First-principles data

Within r2SCAN, vanadium tetraphosphide (VP₄) (C2/c) (at 300 K) is found to have a lattice thermal conductivity κL of 26 W/m-K, a κ_lat without phonon-isotope scattering of 26 W/m-K, a polycrystalline lattice thermal conductivity (100 nm grain size) of 14 W/m-K, a lattice thermal diffusivity of 13 mm²/s, a heat capacity at constant volume (Cv) of 2.07 MJ/(m³ K) and an anharmonic linewidth/frequency (heat-capacity-weighted, %) of 0.40.
CaTiF5 (C2/c) (at 300 K) was studied in r²SCAN+U, where its a-axis phonon thermal conductivity κph equals 2.9 W/m-K, its lattice thermal conductivity along [010] equals 1.7 W/m-K and its phonon thermal conductivity parallel to c equals 2.2 W/m-K.
Within r2SCAN, NaAl(AsO₄)F (C2/c) (at 300 K) is found to have a lattice thermal conductivity κL of 6.0 W/m-K, a κ_lat without phonon-isotope scattering of 6.0 W/m-K, a polycrystalline lattice thermal conductivity (100 nm grain size) of 4.6 W/m-K, a lattice thermal diffusivity of 2.2 mm²/s, a heat capacity at constant volume (Cv) of 2.70 MJ/(m³ K) and an anharmonic linewidth/frequency (heat-capacity-weighted, %) of 2.1.
Ca3GeO (Pnma) (at 600 K) was studied in r2SCAN, where its lattice thermal conductivity κL equals 1.5 W/m-K, its κ_lat without phonon-isotope scattering equals 1.6 W/m-K, its polycrystalline lattice thermal conductivity (100 nm grain size) equals 1.5 W/m-K, its lattice thermal diffusivity equals 0.80 mm²/s, its heat capacity at constant volume (Cv) equals 1.94 MJ/(m³ K) and its anharmonic linewidth/frequency (heat-capacity-weighted, %) equals 5.7.
InAsTe₃ (P2₁/m) (at 300 K) was studied in r²SCAN+rVV10, where its a-axis phonon thermal conductivity κph equals 1.2 W/m-K, its lattice thermal conductivity along [010] equals 1.6 W/m-K and its phonon thermal conductivity parallel to c equals 0.48 W/m-K.
PrCrTeO₆ (P3̄1c) (at 300 K) was studied in r²SCAN+U, where its a-axis phonon thermal conductivity κph equals 8.2 W/m-K, its lattice thermal conductivity along [010] equals 8.2 W/m-K and its phonon thermal conductivity parallel to c equals 6.7 W/m-K.
BaGa4O7 (Pmn21) (at 300 K) was studied in r2SCAN, where its lattice thermal conductivity κL equals 1.4 W/m-K, its κ_lat without phonon-isotope scattering equals 1.4 W/m-K, its polycrystalline lattice thermal conductivity (100 nm grain size) equals 1.3 W/m-K, its lattice thermal diffusivity equals 0.64 mm²/s, its heat capacity at constant volume (Cv) equals 2.20 MJ/(m³ K) and its anharmonic linewidth/frequency (heat-capacity-weighted, %) equals 3.0.
Within r2SCAN, Mg₃WN₃ (Cmcm) (at 300 K) is found to have an a-axis phonon thermal conductivity κph of 11 W/m-K, a lattice thermal conductivity along [010] of 12 W/m-K and a phonon thermal conductivity parallel to c of 11 W/m-K.